First-principles data

TiN (100), bare, Mo(CO)6 adsorbed on a full inhibitor layer of 3-hexyne (bound by hexyne → C6H9* + ½ H2; 2.8 per nm²), less one molecule per cell,, slab cell with a surface area of 1.78 nm² by r2SCAN+rVV10 => nearest-neighbor distance from the molecule's O to surface Ti 2.13 Å, nearest-neighbor distance from the molecule's C to surface Ti 2.18 Å, height of the precursor Mo atom above the topmost heavy atom of the undisturbed layer -0.9 Å, adsorbate net charge from Bader analysis -1.29 e